Simulation summary

According to r2SCAN+rVV10, Pt₃IrTe₈ (space group C2/m) has a resistivity × MFP, worst axis of 51.3 ×10⁻¹⁶ Ω m².
At the r²SCAN level, Zn₆Ga (space group R-3) shows a resistivity × MFP, worst axis of 12.8 ×10⁻¹⁶ Ω m².
According to r²SCAN, LuCoGe2 (space group Cmcm) has a resistivity × MFP, worst axis of 39.9 ×10⁻¹⁶ Ω m².
At the r²SCAN level, VRh₂Ir (space group Ama2) shows a resistivity × MFP, worst axis of 11.6 ×10⁻¹⁶ Ω m².
At the r²SCAN level, CuSc6Se3S2 (space group C2/m) shows a resistivity × MFP, worst axis of 33.1 ×10⁻¹⁶ Ω m².
According to r²SCAN, Ba₂AuGa₄Ge₃ (space group P-4m2) has a resistivity × MFP, worst axis of 87.8 ×10⁻¹⁶ Ω m².
According to r²SCAN, Cr₃Se₂S₂ (space group C2/m) has a resistivity × MFP, worst axis of 120 ×10⁻¹⁶ Ω m² and a spin polarization of the current of 100 %.
At the r²SCAN level, MgPt₂In₂ (space group Pmmn) shows a resistivity × MFP, worst axis of 15.2 ×10⁻¹⁶ Ω m².
At the r²SCAN level, BaAl₃Ge (space group I4mm) shows a resistivity × MFP, worst axis of 27.7 ×10⁻¹⁶ Ω m².
According to r²SCAN, ZrS (space group P63/mmc) has a resistivity × MFP, worst axis of 21.2 ×10⁻¹⁶ Ω m².
At the r²SCAN level, Sc₂Cr₄Si₅ (space group Ibam) shows a resistivity × MFP, worst axis of 66.1 ×10⁻¹⁶ Ω m².
At the r²SCAN level, Ni4Rh4Pt (space group I4/mmm) shows a resistivity × MFP, worst axis of 10.0 ×10⁻¹⁶ Ω m² and a spin polarization of the current of 46 %.
At the r²SCAN level, Zr₆C₄P (space group Cmcm) shows a resistivity × MFP, worst axis of 92.5 ×10⁻¹⁶ Ω m².
According to r²SCAN, Y₇AlS₅ (space group Cmcm) has a resistivity × MFP, worst axis of 40.4 ×10⁻¹⁶ Ω m².
According to r²SCAN, Mg₅Ni₆Si (space group Immm) has a resistivity × MFP, worst axis of 10.9 ×10⁻¹⁶ Ω m².
At the r²SCAN level, CuAuGa (space group Ama2) shows a resistivity × MFP, worst axis of 10.8 ×10⁻¹⁶ Ω m².
At the r²SCAN level, SrAg (space group Pnma) shows a resistivity × MFP, worst axis of 33.5 ×10⁻¹⁶ Ω m².
According to r²SCAN, YSc₂Pt₃ (space group P4/mmm) has a resistivity × MFP, worst axis of 9.71 ×10⁻¹⁶ Ω m².
According to r²SCAN, Au₈InSb₂ (space group P-1) has a resistivity × MFP, worst axis of 24.9 ×10⁻¹⁶ Ω m².
At the r²SCAN level, Au₂Zn (space group I4/mmm) shows a resistivity × MFP, worst axis of 9.41 ×10⁻¹⁶ Ω m².
According to r²SCAN, ScFeRh₂ (space group P4/mmm) has a resistivity × MFP, worst axis of 25.5 ×10⁻¹⁶ Ω m².
According to r²SCAN, La2RhPtGe4 (space group Amm2) has a resistivity × MFP, worst axis of 41.9 ×10⁻¹⁶ Ω m².
At the r²SCAN level, Cr5Mn (space group C2/m) shows a resistivity × MFP, worst axis of 25.9 ×10⁻¹⁶ Ω m².
According to r²SCAN, Pt₆AgIn₈ (space group R-3) has a resistivity × MFP, worst axis of 19.6 ×10⁻¹⁶ Ω m².